Calculated properties

According to r²SCAN, MoCu4 (I4/mmm) has a DOS near EF (about ±0.2 eV) of 0.402 states/eV per atom, a polarization-averaged intraband plasma energy of 6.537 eV, an ωp (basal plane) of 7.347 eV, a Drude ħω_p (c-axis component) of 4.497 eV, a (ρλ)_avg over directions of 9.219 10⁻¹⁶ Ω m² and a ρλ figure of merit for basal-plane transport of 7.499 10⁻¹⁶ Ω m².
According to vdW-DF2, orthorhombic Ni6 Sb1 Ta1 (Cmmm, #65) has a DOS near EF (about ±0.2 eV) of 0.602 states/eV per atom.
According to DFT-LDA, trigonal Hf1 Se2 Te2 Ti1 (P3m1, #156) (+1% biaxial strain in the (0001) plane) has a DOS near EF (about ±0.2 eV) of 0.367 states/eV per atom, an energy difference ΔE with respect to the unstrained lattice of 1.537 meV/atom and a mean biaxial stress (tension positive) of 1.094 GPa.
According to r²SCAN, tetragonal As1 Ir1 La1 (I4_1md, #109) (+2% biaxial strain in the (100) plane) has a DOS near EF (about ±0.2 eV) of 0.535 states/eV per atom, an energy difference ΔE with respect to the unstrained lattice of 9.383 meV/atom and a mean biaxial stress (tension positive) of 3.322 GPa.